Calculated properties

According to HSE06, MnP-type palladium monosilicide (-1% biaxial strain in the (001) plane) has a wavenumber of the lowest-lying optical phonon at the Brillouin zone centre (negative if imaginary) of 95.07 cm^-1.
At the r2SCAN level, Ir2PdGa3 [P4/mmm] shows a wavenumber of the lowest-lying optical phonon at the Brillouin zone centre (negative if imaginary) of 48.41 cm^-1.
According to PBEsol, AuBiOTe [No. 129] (on the lattice of AgBiOTe) has a wavenumber of the lowest-lying optical phonon at the Brillouin zone centre (negative if imaginary) of -32.71 cm^-1.
At the MACE-MPA-0 (machine-learned potential) level, the calcium zirconium oxide Ca₄Zr₃O₁₀ [No. 139] shows a wavenumber of the lowest-lying optical phonon at the Brillouin zone centre (negative if imaginary) of -159.2 cm^-1.
At the PBEsol level, intermetallic RhSn₂ [No. 140] (+2% biaxial strain in the (001) plane, other dimensions held) shows a wavenumber of the lowest-lying optical phonon at the Brillouin zone centre (negative if imaginary) of 75.59 cm^-1.
At the HISS level, intermetallic Ti₃Zn₂Ga [No. 123] (+1.5% biaxial strain in the (001) plane) shows a wavenumber of the lowest-lying optical phonon at the Brillouin zone centre (negative if imaginary) of 104.0 cm^-1.
According to PBEsol, CdMn2SnO6 [R3] (on the lattice of ZnMn2SnO6) has a wavenumber of the lowest-lying optical phonon at the Brillouin zone centre (negative if imaginary) of 118.0 cm^-1.
At the r2SCAN level, the strontium silver oxide SrAgO₂ [No. 123] (+0.8% uniaxial strain along [001]) shows a wavenumber of the lowest-lying optical phonon at the Brillouin zone centre (negative if imaginary) of 97.84 cm^-1.
At the HSE06 level, L12 CrPt₃ (+1.5% biaxial strain in the (001) plane) shows a wavenumber of the lowest-lying optical phonon at the Brillouin zone centre (negative if imaginary) of 115.9 cm^-1.
According to optB88-vdW, Cu2O [Pn-3m] has a wavenumber of the lowest-lying optical phonon at the Brillouin zone centre (negative if imaginary) of 74.61 cm^-1.
At the PBEsol level, In3GaTeS3 [Pm] (+0.5% biaxial strain in the (001) plane) shows a wavenumber of the lowest-lying optical phonon at the Brillouin zone centre (negative if imaginary) of 38.93 cm^-1.
At the SevenNet-l3i5 (machine-learned potential) level, Pb₆S₅Se [No. 12] shows a wavenumber of the lowest-lying optical phonon at the Brillouin zone centre (negative if imaginary) of 19.44 cm^-1.